Simulation summary

| Compound | System | Theory | Remark | Log10 of an upper bound on the rate constant in cm³ molecule⁻¹ s⁻¹ (100 °C, high-pressure limit) | Log10 of an upper bound on the rate constant in cm³ molecule⁻¹ s⁻¹ (200 °C, high-pressure limit) | Log10 of an upper bound on the rate constant in cm³ molecule⁻¹ s⁻¹ (300 °C, high-pressure limit) | Log10 of an upper bound on the rate constant in cm³ molecule⁻¹ s⁻¹ (400 °C, high-pressure limit) |
|---|---|---|---|---|---|---|---|
| gas-phase ligand exchange Al(CH3CH(CH3)O)(CH3)2 + Zn(C2H5)2 → Al(CH3CH(CH3)O)(C2H5)(CH3) + Zn(C2H5)(CH3) | - | collision-limit rate theory on PW6B95-D3(BJ)//ωB97X-D3(BJ) | not checked against measurements; no saddle was found, and the real rate may be far lower | -9.8 | -9.7 | -9.7 | -9.7 |
| bimolecular gas-phase exchange IrCl(CO)3 + AlH(CH3)2 → IrH(CO)3 + Al(CH3)2Cl | - | collision theory for hard spheres 5 Å across | not checked against measurements; no saddle was found, and the real rate may be far lower | -9.5 | -9.4 | -9.4 | -9.4 |
| bimolecular gas-phase exchange TaF5 + AlI3 → TaF4I + AlFI2 | - | collision-limit rate theory on PW6B95-D3(BJ)//ωB97X-D3(BJ) | not checked against measurements; no saddle was found, and the real rate may be far lower | -10.7 | -10.3 | -10.0 | -9.9 |
| gas-phase reaction HF + Si(O)(OSiH3)2 → SiF(OH)(OSiH3)2 | second reactant: a molecular model of a silanone, which is an Si=O; surface modeled: silica | collision theory for hard spheres 5 Å across | not checked against measurements; no saddle was found, and the real rate may be far lower | -9.3 | -9.2 | -9.2 | -9.1 |